| formula | symmetry | system | method | remark | result |
|---|---|---|---|---|---|
| V4Ni | C2/m | biaxial ε_∥ = +3%, (001) plane | r²SCAN | - | lowest optical phonon at the zone centre (negative if imaginary) 119.0 cm⁻¹ |
| Ba3SnS4 | Pmm2 | at 8 gigapascals | PBEsol | - | lowest optical phonon at the zone centre (negative if imaginary) 22.66 cm⁻¹; mean electronic relative permittivity 8.382; long-wavelength refractive index (mean over directions) 2.895 |
| Ag2HgGeTe4 | I-42m | biaxial ε_∥ = +1.5%, (100) plane | PET-OMat-S+D3(BJ) (machine-learned potential) | - | lowest optical phonon at the zone centre (negative if imaginary) 17.05 cm⁻¹ |
| Li2YAlSeS3 | Pm | - | r²SCAN | - | lowest optical phonon at the zone centre (negative if imaginary) 83.62 cm⁻¹; mean electronic relative permittivity 5.705; long-wavelength refractive index (mean over directions) 2.389 |
| VTaP2 | P-3m1 | using the VWP2 cell parameters | r²SCAN | - | lowest optical phonon at the zone centre (negative if imaginary) 214.9 cm⁻¹; resistivity from phonons at 300 K (in the basal plane) 25.81 μΩ cm; resistivity from phonons at 300 K (along c) 26.84 μΩ cm; electron-phonon coupling constant λ 0.285; electrons' mean free path at 300 K 6.643 nm |
| Fe7Ga | I4/mmm | - | HSE06 | - | lowest optical phonon at the zone centre (negative if imaginary) 126.3 cm⁻¹ |
| CdPb3Se3Te | R3m | - | MACE-MPA-0 (machine-learned potential) | - | lowest optical phonon at the zone centre (negative if imaginary) 28.28 cm⁻¹ |
| MgAg5 | F-43m | - | MACE-MPA-0 (machine-learned potential) | - | lowest optical phonon at the zone centre (negative if imaginary) -44.98 cm⁻¹ |
| chalcopyrite CuGaS2 | - | [110] axis strained by -3%, remaining dimensions unchanged | r²SCAN | - | lowest optical phonon at the zone centre (negative if imaginary) 82.36 cm⁻¹ |
| ZrTe | P-6m2 | (10-10) biaxial strain, ε_∥ = +2.4%, ε_⊥ = 0 | PBEsol | - | lowest optical phonon at the zone centre (negative if imaginary) 184.8 cm⁻¹ |
| Sr4GeS5 | I4 | - | HSE12s | - | lowest optical phonon at the zone centre (negative if imaginary) -49.27 cm⁻¹ |
| Fr4ClBr3 | Pm-3m | - | HSE06 | - | lowest optical phonon at the zone centre (negative if imaginary) 20.96 cm⁻¹ |
| NiPtAl2 | P4/mmm | [001] axis strained by +1.6%, remaining dimensions unchanged | SevenNet-l3i5 (machine-learned potential) | doubtful: it relaxed to a cell whose proportions differ from the given one's by over 8% | lowest optical phonon at the zone centre (negative if imaginary) -33.42 cm⁻¹ |
| Sn2VS3Se3 | P3m1 | at 1 GPa | r2SCAN+rVV10 | doubtful: the run may have ended in a false, metastable or unconverged electronic or spin state | lowest optical phonon at the zone centre (negative if imaginary) -204.7 cm⁻¹ |
| Ni2CuAl | P4/mmm | - | r²SCAN | - | lowest optical phonon at the zone centre (negative if imaginary) 184.7 cm⁻¹ |
| MgAlNS | P4/mmm | - | PBEsol | - | lowest optical phonon at the zone centre (negative if imaginary) -280.5 cm⁻¹ |
| Nb2S | P4/nmm | ε_[110] = +2%, uniaxial | r2SCAN+D3(BJ) | - | lowest optical phonon at the zone centre (negative if imaginary) 67.03 cm⁻¹ |
| Cs2PdSe2 | Immm | using the Cs2PdS2 cell parameters | r²SCAN | - | lowest optical phonon at the zone centre (negative if imaginary) 37.27 cm⁻¹; mean electronic relative permittivity 6.063; long-wavelength refractive index (mean over directions) 2.462 |
| Ta2NbWRu2 | Cmmm | - | HSE06 | - | lowest optical phonon at the zone centre (negative if imaginary) 100.9 cm⁻¹ |
| YAg2Zn2 | I4/mmm | - | PET-OMat-S (machine-learned potential) | - | lowest optical phonon at the zone centre (negative if imaginary) 85.89 cm⁻¹ |
| Zn2GeO4 | I-42m | on the lattice of Zn2SiO4 | PBEsol | - | lowest optical phonon at the zone centre (negative if imaginary) 134.4 cm⁻¹ |
| Hf2SnS5Se | P3m1 | - | rVV10 | - | lowest optical phonon at the zone centre (negative if imaginary) 19.11 cm⁻¹ |
| LaCoO3 | Imma | - | PBEsol | - | lowest optical phonon at the zone centre (negative if imaginary) 66.77 cm⁻¹ |
| Mg2CdZn2Te5 | I-4m2 | - | PET-MAD-S 1.6 (machine-learned potential) | - | lowest optical phonon at the zone centre (negative if imaginary) 34.11 cm⁻¹ |